{"compound": "orthorhombic nickel aluminum oxide", "space_group": "Fddd", "system": "neutral nickel-site vacancy (VNi), 28-atom cell", "method": "PBEsol", "mean outward shift of the defect site's first shell of neighbours [Å]": 0.059, "largest shift of a host atom [Å]": 0.076}
{"compound": "monoclinic Hf3S4Se2", "space_group": "Cm", "method": "PBE+D3(BJ)", "lattice constant a [Å]": 13.35, "lattice constant b [Å]": 3.639, "lattice constant c [Å]": 8.614, "density [g/cm³]": 6.749, "mean distance to the nearest neighbour [Å]": 2.558, "β of the conventional cell [°]": 104.9}
{"compound": "trigonal ordered MgS0.5Se0.5(11-20) surface", "space_group": "P3m1", "system": "8.3 Å film", "method": "PW91", "electron affinity [eV]": 3.3}
{"compound": "monoclinic NbSbO5", "space_group": "Cc", "system": "neutral niobium-site vacancy (VNb), 28-atom cell", "method": "PBE0@PBE", "remark": "doubtful", "calculated widest gap near the Fermi level [eV]": 2.209}
{"compound": "SnSi7C6Ge2", "space_group": "Pm", "system": "neutral C vacancy (site 5 of 6), 32-atom cell", "method": "GFN1-xTB (tight binding)", "density of states within about 0.4 eV of the Fermi level [states/eV per atom]": 0.109}
{"compound": "monoclinic Mo6C5", "space_group": "C2/m", "method": "SevenNet-l3i5 (machine-learned potential)", "lowest optical phonon at the zone centre (negative if imaginary) [cm⁻¹]": 74.89}
{"compound": "1T-titanium diselenide", "space_group": "P-3m1", "system": "2D sheet, 2 layers", "method": "r2SCAN+rVV10", "density of states within about 0.2 eV of the Fermi level [states/eV per atom]": 0.231}
{"compound": "rhombohedral carbon", "space_group": "R-3m", "system": "2D sheet, 2 layers", "method": "rVV10", "lowest optical phonon at the zone centre (negative if imaginary) [cm⁻¹]": -36.14}
{"compound": "MgAgAs-type LuNiSb(110) surface", "system": "6.6 Å film", "method": "HSE06", "remark": "doubtful: the step to a band edge, which was taken from another method's bands, may not hold here", "calculated band gap [eV]": 0.0}
{"compound": "rhombohedral Mg2TiGeO6", "space_group": "R3", "system": "gold substitutional on magnesium (AuMg) (site 1 of 2), 1 in 8", "method": "PBEsol", "lattice constant a [Å]": 5.038, "lattice constant c [Å]": 13.93, "mean distance from the doped site to its 6 nearest neighbours [Å]": 2.257, "change in volume per atom [%]": 2.462}
{"compound": "In2GaAlO6", "space_group": "R3", "system": "Mg substituting for Al, 1 in 4", "method": "PBE", "lattice constant a [Å]": 5.307, "lattice constant c [Å]": 14.05, "mean distance from the doped site to its 6 nearest neighbours [Å]": 2.106, "change in volume per atom [%]": 1.412}
{"compound": "trigonal TaNbN", "space_group": "P3m1", "system": "antimony substitutional on niobium (SbNb), 1 in 9", "method": "r2SCAN+SOC", "density of states within about 0.4 eV of the Fermi level [states/eV per atom]": 0.445}
{"compound": "ZrHfO4", "space_group": "Pmmn", "system": "(010) surface, 5.3 Å film", "method": "LDA", "ionization potential [eV]": 4.9}
{"compound": "monoclinic NiCu5(010) surface", "space_group": "C2/m", "system": "11.3 Å film", "method": "r²SCAN", "work function [eV]": 4.5}
{"compound": "orthorhombic WMn", "space_group": "Cmm2", "method": "r²SCAN", "net magnetic moment [μB per atom]": 0.8}
{"compound": "ScInYGaN4", "space_group": "P2/m", "system": "neutral In-on-Sc antisite, 32-atom cell, from the pure elements", "method": "PBEsol", "formation energy [eV]": 4.2}
{"compound": "trigonal hafnium ditelluride", "space_group": "P-3m1", "method": "optB88-vdW", "density of states within about 0.2 eV of the Fermi level [states/eV per atom]": 0.289, "mean Fermi velocity [10⁵ m/s]": 4.994}
{"compound": "zinc-blende Si0.5Ge0.5", "method": "PBE", "volume [Å³ per atom]": 22}
{"compound": "Sn4S6TeSe", "space_group": "R3m", "method": "PBEsol", "formation energy [eV per atom]": -0.4}
{"compound": "orthorhombic Ti2MoSi6", "space_group": "C222", "system": "neutral interstitial oxygen (O_i), 36-atom cell", "method": "r²SCAN", "largest shift of a host atom [Å]": 0.344}
{"compound": "Al3Se2S", "system": "2D sheet", "method": "HSE06@PBE", "ionization potential [eV]": 6.3}
{"compound": "orthorhombic MgSnSiO5", "space_group": "Amm2", "method": "SevenNet-0 (machine-learned potential)", "shear modulus (Hill average) [GPa]": 65.12, "Young's modulus (Hill average) [GPa]": 171.8, "highest zone-centre vibration of the computed cell [cm⁻¹]": 826.8, "Poisson's ratio (Hill average)": 0.319, "longitudinal speed of sound in a polycrystal [km/s]": 7.372, "transverse speed of sound in a polycrystal [km/s]": 3.801}
{"compound": "AuAg3", "space_group": "P63/mmc", "method": "PBE", "formation energy [eV per atom]": 0.0}
{"compound": "hexagonal TiNbInC", "space_group": "P-6m2", "method": "PBE", "bulk modulus [GPa]": 146}